An O atom (bonded to 2 In and 2 Zn; 3.48 Å from the defect) at interstitial H (charge +1; as a hydroxyl; nearest metals Zn at 2.3 Å, In at 2.5 Å, In at 2.6 Å, Ga at 2.8 Å and Zn at 3.0 Å) in amorphous InGaZnO4 was studied in LAK on r²SCAN geometries (remark: such values missed their lab check; a learned potential made the glass), where its quadrupole coupling C_Q of ¹⁷O equals -3.38 MHz.
Within rev-vdW-DF2//r²SCAN+rVV10, Si$_{2}$H$_{6}$ on the clean, siloxane-closed (0001) surface of α-quartz SiO$_{2}$ (associative (non-dissociative) adsorption at 0.70 nm⁻²) (remark: not checked against measurements) is found to have an adsorption energy (negative if bound) of -0.23 eV.